DFT results

* Y2Au3Al4Ge in P-4m2: DFT (r2SCAN) CIE L* 77, a* -2, yellowness (b*) -1, chroma (C*_ab) 2
* YSc4Ni5 in P4/mmm: DFT (r2SCAN) CIE L* 67, a* 6, yellowness (b*) -1, chroma (C*_ab) 6
* Pt3ZnSi5 in C2/c: DFT (r2SCAN) CIE L* 71, a* 5, yellowness (b*) 9, chroma (C*_ab) 10
* Ba₂Pd₃AuGa₄ intermetallic in P4̄m2: DFT (r2SCAN) CIE L* 86, a* -5, yellowness (b*) 11, chroma (C*_ab) 12
* BaAg₂GaS₄ (barium silver gallium sulfide) in I222: DFT (r2SCAN) CIE L* 44, a* 6, yellowness (b*) -8, chroma (C*_ab) 10
* Mg₄Cu₂Ga₃ intermetallic in C2/m: DFT (r2SCAN) CIE L* 85, a* 0.00, yellowness (b*) -2, chroma (C*_ab) 2
* face-centered cubic neodymium: DFT (r2SCAN) CIE L* 82, a* 1, yellowness (b*) 2, chroma (C*_ab) 2
* LaCuZn intermetallic in C2/m: DFT (r2SCAN) CIE L* 82, a* -2, yellowness (b*) 6, chroma (C*_ab) 6
* YPd₄Al₃ intermetallic in R3̄m: DFT (r2SCAN) CIE L* 85, a* 2, yellowness (b*) 19, chroma (C*_ab) 19
* Y₆Mg₂ON in Fm3̄m: DFT (r2SCAN) CIE L* 75, a* -7, yellowness (b*) 0.00, chroma (C*_ab) 7
* Y₂Sc₂O (yttrium scandium oxide) in P4/mmm: DFT (r2SCAN) CIE L* 74, a* -3, yellowness (b*) 1, chroma (C*_ab) 3
* HfCu₄Zn₈ intermetallic in I4/mmm: DFT (r2SCAN) CIE L* 81, a* 7, yellowness (b*) 10, chroma (C*_ab) 12
* MoNiIr intermetallic in P2₁/m: DFT (r2SCAN) CIE L* 83, a* 2, yellowness (b*) -1, chroma (C*_ab) 3
* Sc2Pt9Ga in P4/mmm: DFT (r2SCAN) CIE L* 82, a* -1, yellowness (b*) -3, chroma (C*_ab) 3
* RuPt intermetallic in P4/nmm: DFT (r2SCAN) CIE L* 91, a* 0.00, yellowness (b*) 3, chroma (C*_ab) 3
* Ca2CuAuP2 in P-6m2: DFT (r2SCAN) CIE L* 74, a* 0.00, yellowness (b*) 3, chroma (C*_ab) 3
* ScZr2InN in P4/mmm: DFT (r2SCAN) CIE L* 78, a* -5, yellowness (b*) -3, chroma (C*_ab) 6
* Y5GeSe4 in Immm: DFT (r2SCAN) CIE L* 58, a* -4, yellowness (b*) -1, chroma (C*_ab) 4
* Sc2Rh5Te in Pbam: DFT (r2SCAN) CIE L* 81, a* -2, yellowness (b*) 4, chroma (C*_ab) 4
* CaNiGa5 in P4/mmm: DFT (r2SCAN) CIE L* 86, a* -2, yellowness (b*) 1, chroma (C*_ab) 2
* La₄InGa₂ intermetallic in R3̄m: DFT (r2SCAN) CIE L* 79, a* 1, yellowness (b*) -4, chroma (C*_ab) 4
* Ag5Al2 in C2/c: DFT (r2SCAN) CIE L* 83, a* 5, yellowness (b*) 2, chroma (C*_ab) 6
* Zr2CuGa2 in C2/m: DFT (r2SCAN) CIE L* 74, a* 2, yellowness (b*) 4, chroma (C*_ab) 4
* YAg2SnSe4 in P2/m: DFT (r2SCAN) CIE L* 60, a* 6, yellowness (b*) -7, chroma (C*_ab) 10
* MnNiIr₂ intermetallic in I4/mmm: DFT (r2SCAN) CIE L* 85, a* 3, yellowness (b*) 1, chroma (C*_ab) 3
* MoNiP in Pnma: DFT (r2SCAN) CIE L* 76, a* 1, yellowness (b*) 0.00, chroma (C*_ab) 1
* Ca₃Pd₇Au₂ intermetallic in R3̄m: DFT (r2SCAN) CIE L* 81, a* 2, yellowness (b*) 7, chroma (C*_ab) 7
* Cr2Te3 in P-31c: DFT (r2SCAN) CIE L* 67, a* -1, yellowness (b*) 1, chroma (C*_ab) 1
* ZrCuAu in P-6m2: DFT (r2SCAN) CIE L* 81, a* 0.00, yellowness (b*) 3, chroma (C*_ab) 3
* hcp elemental rhodium in P6₃/mmc: DFT (r2SCAN) CIE L* 90, a* 1, yellowness (b*) 1, chroma (C*_ab) 2
* Sc₃PtGa₂AlGe₂ in Amm2: DFT (r2SCAN) CIE L* 77, a* -2, yellowness (b*) 0.00, chroma (C*_ab) 2
* SrAg₅Zn₇ intermetallic in Imm2: DFT (r2SCAN) CIE L* 91, a* 0.00, yellowness (b*) 4, chroma (C*_ab) 4